Within PET-OMat-S (machine-learned potential), WMoN2 (P63/mmc) is found to have a lowest optical phonon at the zone centre (negative if imaginary) of 76.29 cm⁻¹.
A 2D sheet of Pb2SSe (+2% in-plane uniaxial strain perpendicular to the shortest lattice vector) was studied in GGA-PBE, where its lowest optical phonon at the zone centre (negative if imaginary) equals 37.27 cm⁻¹.
Within optB88-vdW, LiCuIBr (No. 156) is found to have a lowest optical phonon at the zone centre (negative if imaginary) of 52.29 cm⁻¹.
Within MACE-MPA-0 (machine-learned potential), TaAlCo4 (F-43m) is found to have a lowest optical phonon at the zone centre (negative if imaginary) of 32.81 cm⁻¹.
Within GGA-PBEsol, NaAgO (No. 139) (initially I4/mmm) is found to have a lowest optical phonon at the zone centre (negative if imaginary) of 55.95 cm⁻¹, a mean electronic relative permittivity of 4.670 and a long-wavelength refractive index (mean over directions) of 2.161.
Within MACE-MPA-0 (machine-learned potential), Pb2Cd2SeTe3 (No. 47) is found to have a lowest optical phonon at the zone centre (negative if imaginary) of -67.93 cm⁻¹.
Within GGA-PBE, a 2D sheet of TiSTe (biaxial in-plane strain ε = +1%) is found to have a lowest optical phonon at the zone centre (negative if imaginary) of 110.0 cm⁻¹.
Within rVV10, MoSnS4 (P-6m2) is found to have a lowest optical phonon at the zone centre (negative if imaginary) of -25.80 cm⁻¹.
Within PET-OMat-S (machine-learned potential), IrAuGe2 (No. 31) is found to have a lowest optical phonon at the zone centre (negative if imaginary) of 28.71 cm⁻¹.
TaTi2N3 (Cm) was studied in MACE-MPA-0 (machine-learned potential), where its lowest optical phonon at the zone centre (negative if imaginary) equals 180.7 cm⁻¹.
Within GGA-PBE, CsCl-type LaZn ((111) biaxial strain, ε = -2%) is found to have a lowest optical phonon at the zone centre (negative if imaginary) of 109.1 cm⁻¹.
Within GGA-PBE, CdHgSSe (R3m) is found to have a lowest optical phonon at the zone centre (negative if imaginary) of 28.74 cm⁻¹.
InGa2AlO6 (No. 146) was studied in GGA-PBE, where its lowest optical phonon at the zone centre (negative if imaginary) equals 142.5 cm⁻¹, its mean electronic relative permittivity equals 4.309, its long-wavelength refractive index (mean over directions) equals 2.076 and its birefringence (extraordinary less ordinary index) equals -0.053.
Within CHGNet 0.3.0 (machine-learned potential), B2 CoFe (No. 221) (uniaxial strain ∥ [110]: -2%) is found to have a lowest optical phonon at the zone centre (negative if imaginary) of 151.4 cm⁻¹.
HfZrTa2Si4 (No. 6) was studied in PET-OMat-S (machine-learned potential), where its lowest optical phonon at the zone centre (negative if imaginary) equals 112.1 cm⁻¹.
Si3Ge5 (No. 25) was studied in GGA-PBEsol, where its lowest optical phonon at the zone centre (negative if imaginary) equals 77.14 cm⁻¹.
Within MACE-MPA-0 (machine-learned potential), Ta2IrCo5 (Amm2) is found to have a lowest optical phonon at the zone centre (negative if imaginary) of 84.30 cm⁻¹.
hexagonal gallium(II) sulfide (+2% (0001) biaxial strain, out-of-plane dimension fixed) was studied in MACE-MPA-0+D3(BJ) (machine-learned potential), where its lowest optical phonon at the zone centre (negative if imaginary) equals 24.83 cm⁻¹.
Within r²SCAN, ZrGa3 (No. 139) is found to have a lowest optical phonon at the zone centre (negative if imaginary) of 54.16 cm⁻¹.
CoPdSi (No. 216) was studied in GGA-PBE, where its lowest optical phonon at the zone centre (negative if imaginary) equals 233.0 cm⁻¹.
Within PET-OMat-S (machine-learned potential), WVO4 (No. 119) is found to have a lowest optical phonon at the zone centre (negative if imaginary) of 159.2 cm⁻¹.
WS2 (tungsten disulfide) (No. 136) was studied in DFT-LDA, where its lowest optical phonon at the zone centre (negative if imaginary) equals -70.86 cm⁻¹.
AsGa2Al5N8 (P-42m) was studied in PET-MAD-S 1.6 (machine-learned potential), where its lowest optical phonon at the zone centre (negative if imaginary) equals -197.2 cm⁻¹.
Within GGA-PBEsol, NiAs-type titanium arsenide ((0001) biaxial strain, ε = +1.6%) is found to have a lowest optical phonon at the zone centre (negative if imaginary) of 188.9 cm⁻¹.